* orthorhombic ordered Cd0.5Zn0.5S(110) slab (Pmc21, orthorhombic), 10.2 Å film: r2SCAN+D3(BJ)-ATM surface energy 0.54 J/m²
* orthorhombic Ca3Cu2O5(010) slab (Immm, orthorhombic), 3.8 Å film: WC (remark: doubtful: it includes the strain energy of another functional's geometry) surface energy 1.37 J/m²
* PbFCl-type YOCl(100) slab, 3.9 Å film: r2SCAN meta-GGA surface energy 0.44 J/m²
* rhombohedral YNiAl4Ge2(11-20) slab (R-3m, rhombohedral), 4.1 Å film: r2SCAN meta-GGA surface energy 1.30 J/m²
* orthorhombic ordered Mg0.2Hg0.8Se0.2Te0.8(010) slab (Imm2, orthorhombic), 4.6 Å film: DFT (PBEsol) surface energy 0.19 J/m²
* orthorhombic V6W5Mo(001) slab (Immm, orthorhombic), 19.3 Å film: HSE06 hybrid DFT (remark: doubtful: it includes the strain energy of another functional's geometry) surface energy 3.29 J/m²
* tetragonal MgTiIrPt(100) slab (I-4m2, tetragonal), 10.3 Å film: rMS-RPBEl (remark: doubtful: it includes the strain energy of another functional's geometry) surface energy 2.07 J/m²
* orthorhombic In2AlSb3(010) slab (Imm2, orthorhombic), 20.3 Å film: PET-MAD-S 1.6 (machine-learned potential) surface energy 0.46 J/m²
* trigonal RuCu2Al6(0001) slab (P-3m1, trigonal), 10.2 Å film: r2SCAN+SOC (remark: doubtful: it includes the strain energy of another functional's geometry) surface energy 1.41 J/m²
* trigonal AgCu2(0001) slab (P3112, trigonal), 13.0 Å film: AM05 (remark: doubtful: it includes the strain energy of another functional's geometry) surface energy 1.47 J/m²
* TiHfNbC3 (I4mm), (110) surface, 8.9 Å film: DFT (PBEsol) surface energy 1.71 J/m²
* tetragonal CaPd2Zn2(100) slab (I4/mmm, tetragonal), 8.2 Å film: PET-OMat-S (machine-learned potential) surface energy 0.85 J/m²
* hexagonal LiBaP(11-20) slab (P63/mmc, hexagonal), 11.2 Å film: PBEsol+D3(BJ) (remark: doubtful: it includes the strain energy of another functional's geometry) surface energy 1.07 J/m²
* L21 Zr2TiAl(110) slab, 9.5 Å film: DFT (PBEsol) surface energy 1.74 J/m²
* Ti6Co7 (R-3m), (10-11) surface, 4.0 Å film: DFT (PBEsol) surface energy 2.76 J/m²
* L12 CoPt3(111) slab, 6.6 Å film: HSE06 hybrid DFT (remark: doubtful: it includes the strain energy of another functional's geometry) surface energy 1.75 J/m²
* tetragonal Ni4ZnAl3(110) slab (P4/mmm, tetragonal), 4.0 Å film: HSE12 (remark: doubtful: it includes the strain energy of another functional's geometry) surface energy 1.78 J/m²
* tetragonal RuNiCuAl2(100) slab (I4mm, tetragonal), 8.9 Å film: r2SCAN meta-GGA surface energy 2.44 J/m²
* In2Al2P3As (P3m1), (11-20) surface, 10.1 Å film: DFT (PBEsol) surface energy 0.67 J/m²
* monoclinic AgCu4(001) slab (C2/m, monoclinic), 4.1 Å film: r2SCAN meta-GGA surface energy 1.76 J/m²
* Ti4RuCoCu2 (P4mm), (110) surface, 6.5 Å film: r2SCAN meta-GGA (remark: doubtful: it includes the strain energy of another functional's geometry) surface energy 2.04 J/m²
* orthorhombic RuB2(110) slab (Pmmn, orthorhombic), 9.7 Å film: r2SCAN meta-GGA surface energy 2.18 J/m²
* trigonal BaPdSbO6(11-20) slab (P312, trigonal), 7.9 Å film: MACE-MPA-0 (machine-learned potential) surface energy 0.87 J/m²
* orthorhombic Sc6IrCo5(010) slab (Cmmm, orthorhombic), 13.1 Å film: HSE06 hybrid DFT (remark: doubtful: it includes the strain energy of another functional's geometry) surface energy 1.69 J/m²